DFT results

With optB88-vdW//r²SCAN+rVV10, we obtain for H2 adsorbed on a full inhibitor layer of butanal (bound by butanal + H* → C4H9O*; 3.0 per nm²) on hydroxylated m-ZrO2(-111) surface (4.5 bridging OH/nm²) (in-plane cell area 1.33 nm²) (remark: r2SCAN+rVV10 missed its lab check on layers' densities and losses; the reference surface relaxed to a lower form) a molecular adsorption energy (negative if bound) of -0.14 eV.
With ωB97M-V//ωB97X-D3(BJ), we obtain for gaseous IrCl(NH2) (name: amidochloroiridium) (remark: a ground state's spin is unsure) an electronic energy of the quartet relative to the doublet of 0.01 eV.
Calculations on the aqueous cleavage of the Si-N bond of Si(NH2)3-N(CH3)SiH3 (a cluster model of SiCN) by HF with H3O⁺ (3 further explicit waters, etchant at 1 mol/L, its parts already together, associative path) with PBE0-D3(BJ)/SMD//B3LYP-D4 (remark: this method missed its lab check) yield a Gibbs energy of the third intermediate relative to the separated reactants (adduct, 25 °C) of -145.9 kJ/mol, a Gibbs energy of the fourth intermediate relative to the separated reactants (adduct, 25 °C) of -116.5 kJ/mol, a Gibbs energy of the fifth transition state relative to the separated reactants (H transfer, 25 °C) of -115.4 kJ/mol, a Gibbs energy of the fifth intermediate relative to the separated reactants (adduct, 25 °C) of -120.0 kJ/mol, a Gibbs energy of the sixth transition state relative to the separated reactants (Si-N breaks, 25 °C) of -102.7 kJ/mol and a Gibbs energy of the product complex relative to the separated reactants (25 °C) of -196.1 kJ/mol.
With HSE06, we obtain for Co2Al9 (P2_1/c, No. 14) (crystal structure from r²SCAN, cell edges a, b, c in order of increasing length) a mean Fermi velocity of 6.46 ×10⁵ m/s.
With PBEsol, we obtain for aluminum antimonide (F-43m, No. 216) an on-site force constant of Sb (in any direction) of 8.7 eV/Å².
Calculations on Ge interstitial in a-Ti42C17N41 (largest interstitial voids as initial sites, relaxed, arithmetic mean over sites) with r2SCAN (remark: this method missed its lab check; a learned potential made the glass; single hops understate the barrier to diffusion) yield a barrier of the easiest single hop of 1.07 eV and a solution energy at the easiest hop's saddle (against bulk Ge) of 2.42 eV.
Calculations on CH2C(O)CHC(CH2)O(ads) → CH2CCHC(CH2)O(ads) + O(ads) on the Mo(111) surface with r²SCAN+rVV10//rev-vdW-DF2 (remark: not checked against measurements) yield a reaction energy (each species adsorbed separately) of -0.90 eV.
With harmonic transition-state theory on RPBE//rev-vdW-DF2, we obtain for Ta(NH3)F3* → TaF3* + NH3* on TaN(10-11) (ε phase, N-term.) a log10 of the forward rate constant in s⁻¹ (200 °C) of 9.1, a log10 of the forward rate constant in s⁻¹ (300 °C) of 9.8, a log10 of the forward rate constant in s⁻¹ (400 °C) of 10.3 and a log10 of the backward rate constant in s⁻¹ (300 °C, per site at unit coverages) of 3.6.
With r²SCAN with semicore states, we obtain for an O atom (bonded to 2 In and 1 Ga at 1.84 to 2.17 Å) in amorphous InGaZnO4 (cooled at 270 K/ps) (defect-free, quenched sample 1) (remark: such values missed their lab check; a learned potential made the glass) a quadrupole coupling C_Q of ¹⁷O of 6.18 MHz.
Calculations on an O atom (neighbours Zn at 1.91 Å (which has 4 O), Zn at 1.98 Å (4 O), Zn at 1.99 Å (4 O), Zn at 2.08 Å (5 O)) in a-InGaZnO (In:Ga:Zn = 1:3:6) (melt-quench model no. 1, without defects, 1 eV smearing, energy calibration from the experimental ZnO peak position) with r²SCAN with a full core hole (remark: not checked against measurements; a learned potential made the glass) yield a peak cross-section of the O K-edge absorption (the only peak) of 1.04 Mb.
Calculations on the reaction Ru(cymene)(tmm)* + O* → Ru(cymene)* + CH2C(CH2)CH2O* on Ru(0001) (cymene: p-cymene, tmm: trimethylenemethane) with harmonic transition-state theory on r²SCAN+rVV10//rev-vdW-DF2 (remark: the same calculation in rev-vdW-DF2 missed its lab check on barriers; the path may rise further; only an estimate, as no saddle converged) yield a log10 of the forward rate constant in s⁻¹ (200 °C, per site at unit coverages) of -0.5, a log10 of the forward rate constant in s⁻¹ (300 °C, per site at unit coverages) of 2.0, a log10 of the forward rate constant in s⁻¹ (400 °C, per site at unit coverages) of 3.7 and a log10 of the backward rate constant in s⁻¹ (300 °C, per site at unit coverages) of -13.9.
With r²SCAN on HSE06 geometries, we obtain for the Si(N)–H(i) center in β-silicon nitride (charge +1, spin 1/2, on the N site with 3 Si at a mean 1.74 Å, about Cs symmetry, nucleus: N with 3 Si at 1.68 to 1.73 Å, 3.12 Å from the atom with the most spin) (remark: this charge is never the stable one) a quadrupole coupling eQVzz/h of ¹⁴N of -1.99 MHz and a net spin on the atom (in its Voronoi cell) of 0.047 electrons.
Calculations on the C(O)–Si(Hf) center in baddeleyite-type hafnium oxide (charge +3, spin 1/2, on the O site with 3 Hf at a mean 2.08 Å, about C1 symmetry, nucleus: O with 1 C at 1.38 Å and 2 Hf at 2.12 to 2.19 Å, 1.38 Å from the atom with the most spin) with DD-PBE0 on HSE06 geometries yield an isotropic ¹⁷O hyperfine coupling a of -14.6 MHz, an axial ¹⁷O hyperfine coupling b (A∥ = a + 2b) of -13.7 MHz, a quadrupole coupling eQVzz/h of ¹⁷O of -7.62 MHz and a net spin on the atom (in its Voronoi cell) of 0.082 electrons.
Calculations on the reaction O-SiMe3* + OH → O-SiMe2(OH)* + Me (ligand's substitution by a radical; following O-H* + SiMe3(NMe2) → O-SiMe3* + HNMe2; the grafted Si is bonded to one O of the surface) on α-cristobalite SiO2(101) with 4.9 single silanols per nm² (1.63 nm² cell) with HSE06-D3(BJ)//r²SCAN+rVV10 (remark: not checked against measurements) yield an adsorption energy before reaction (negative if bound) of -0.18 eV and a reaction energy (from the separated reactants to the separated products, at the best site found) of -1.96 eV.
Calculations on dissociation of adsorbed AlHCl into AlCl* and H* on Al-terminated Al3Ti(110) with RPBE//rev-vdW-DF2 (remark: this method puts whole depositions too far uphill) yield a reaction energy (each species adsorbed separately) of 0.12 eV.
With RPBE ΔSCF on r²SCAN+rVV10 geometries, we obtain for an N atom (bonded to 2 H and C, and to Ir of the surface) of intact adsorbed aniline on clean (111) surface of iridium (adsorbate coverage of 0.98 per nm²) (remark: not checked against measurements) a core-level N 1s binding-energy shift (relative to N bonded to 2 H and C in gaseous aniline, after adding the adsorbate-free surface's work function) of 0.47 eV.
With scalar-relativistic PBE0, we obtain for a two-atom system of uncharged Li and Te in free space (lowest-energy state found, zero impact parameter, as a function of c.m. collision energy) (remark: not checked against measurements) a distance of closest approach (at 1 eV) of 1.712 Å, a distance of closest approach (at 3 eV) of 1.578 Å, a distance of closest approach (at 10 eV) of 1.331 Å, a distance of closest approach (at 30 eV) of 1.045 Å, a distance of closest approach (at 100 eV) of 0.765 Å and a distance of closest approach (at 300 eV) of 0.542 Å.
Calculations on an O atom (bonded to 4 In at 2.05 to 2.21 Å) in amorphous In-Zn oxide (In:Zn = 5:1) (defect-free, quenched sample 1) with LAK on r²SCAN geometries (remark: such values missed their lab check; a learned potential made the glass) yield a quadrupole coupling C_Q of ¹⁷O of -1.39 MHz.
With scalar-relativistic r²SCAN, we obtain for a two-atom system of uncharged As and Cd in free space (lowest-energy electronic state found) an energy of the next electron configuration found above the lowest (0.35 Å apart) of 0.89 eV, an energy of the next electron configuration found above the lowest (0.45 Å apart) of 0.18 eV, an energy of the next electron configuration found above the lowest (1 Å apart) of 0.60 eV, an energy of the next electron configuration found above the lowest (1.1 Å apart) of 0.08 eV, an energy of the next electron configuration found above the lowest (1.2 Å apart) of 0.56 eV and an energy of the next electron configuration found above the lowest (1.3 Å apart) of 0.93 eV.
Calculations on amorphous Ga2O3 with G₀W₀@r²SCAN (remark: a learned potential made the glass; larger cells give narrower gaps) yield a calculated gap with tail states of 4.28 eV.
Calculations on gaseous NbEtF4⁺ (doublet, cation of: ethyltetrafluoroniobium) with ωB97X-D3(BJ) yield a Hirshfeld charge on the Nb atom of 1.28 e, a Hirshfeld charge on the ethyl ligand of 0.28 e, a Hirshfeld charge on each F atom of -0.14 e, a Hirshfeld spin population on the Nb atom of 0.16, a Hirshfeld spin population on the ethyl ligand of 0.77 and a Hirshfeld spin population on each F atom of 0.01.
Calculations on a Ga atom (bonded to 5 O; 3.49 Å from the defect) at interstitial H (charge +1; as a hydroxyl; nearest metals Ga at 2.3 Å, Ga at 2.6 Å, Ga at 2.6 Å, Ga at 2.7 Å and Ga at 2.9 Å) in indium gallium oxide (amorphous, 1 In per 5 Ga) with HSE06 on r²SCAN geometries (remark: such values missed their lab check; a learned potential made the glass) yield a quadrupole coupling C_Q of ⁷¹Ga of 9.8 MHz.
Calculations on rock salt AlN with Ga on 8.33% of the cation sites (stress-free, one quasi-random Al44Ga4N48 cell) with HSE06 on r²SCAN+rVV10 geometries (remark: the same calculation in r2SCAN+rVV10 missed its lab check) yield an energy relative to the wurtzite phase of 360.0 meV per formula unit.
Calculations on the reaction Si3H8(g) → Si3H7* + H* (dissociative adsorption) at the two atoms of one dimer (bare Si and bare Si) on otherwise hydrogen-covered, 2×1-reconstructed (001) surface of silicon (A_cell = 2.36 nm²) with rev-vdW-DF2//r²SCAN+rVV10 (remark: r2SCAN+rVV10 missed its lab check on barriers) yield an activation barrier (from the adsorbed state) of 0.12 eV, a transition-state energy (relative to the separated reactants) of -0.52 eV, a reverse barrier of 1.97 eV and an overall barrier (largest rise from any state to a later one) of 0.12 eV.
With RPBE//r²SCAN+rVV10, we obtain for the removal of one surface atom as AlF(g) on F-covered Al(111) at a coverage of 29.0 F atoms/nm², starting from the clean surface (0.83 nm² slab cell) (remark: not checked against measurements; a rebuilt layer, which a real surface needn't reach; an upper bound) a removal energy (at the easiest site found, with any ligands taken from the surface) of 4.20 eV.
Calculations on Ag5Pb2O6 (P-31m) (r2SCAN structure) with r²SCAN + SOC yield a product ρλ of resistivity and mean free path (constant mean free path, along a) of 42.0 ×10⁻¹⁶ Ω m², a product ρλ of resistivity and mean free path (constant mean free path, along c) of 79.0 ×10⁻¹⁶ Ω m² and a product ρλ of resistivity and mean free path (constant mean free path, from the conductivity's mean over directions) of 49.8 ×10⁻¹⁶ Ω m².
With HSE06, we obtain for B(Sn) in cassiterite (tin dioxide) a distance from the B atom to its nearest neighbour, O (charge +3) of 1.41 Å, a displacement of the B atom from the lattice site (charge +3) of 0.95 Å, a distance from the B atom to its nearest neighbour, O (charge +2) of 1.45 Å, a displacement of the B atom from the lattice site (charge +2) of 0.86 Å, a distance from the B atom to its nearest neighbour, O (charge 0) of 1.40 Å and a displacement of the B atom from the lattice site (charge 0) of 1.17 Å.
Calculations on CH3OH* → CH3* + OH* on Al/Co-terminated CoAl(110) with r²SCAN+rVV10//rev-vdW-DF2 (remark: not checked against measurements; the slab's lower magnetic state isn't used) yield a reaction energy (each species adsorbed separately) of -1.68 eV.
With r²SCAN-D4//ωB97X-D3(BJ), we obtain for the gas-phase dissociative electron attachment e⁻ + MoCl4(NEt2) → MoCl4⁻ + NEt2 (remark: not checked against measurements) a thermochemical threshold energy at 0 K of -0.70 eV.
Calculations on Al at the Σ17 (410)[001] symmetric tilt grain boundary in fcc Cu (substitutional at Cu site, 1.26 solute atoms/nm²) with PBEsol + Landauer transport (remark: the same calculation in r2SCAN missed its lab check on pure metals' clean boundaries; may not be converged) yield a specific resistance added to the clean boundary's of -0.008 fΩ m², a specific resistance of 0.120 fΩ m², a mean electron reflection probability of 12.0 % and a Landauer conductance per area of 1.002 ×10¹⁵ S/m².
With r²SCAN+rVV10, we obtain for charge-compensated La/Gd co-doped polar orthorhombic ZrO2 (Pca2_1) with La on 3.12% and Gd on 3.12% of cation sites and vacancies on 1.56% of O sites (zero stress, single Zr30LaGdO63 SQS, homogeneous polarization switching via the tetragonal phase) a mean travel of the anions relative to the cations of 0.523 Å and an effective charge of an anion over its travel of -1.97 e.
Calculations on the gas-phase reaction Ta(NtBu)H3 → Ta(NtBu)H2 + H with r²SCAN-D4//PBE0-D3(BJ) (remark: not checked against measurements) yield a bond dissociation enthalpy at 298 K of 327.1 kJ/mol.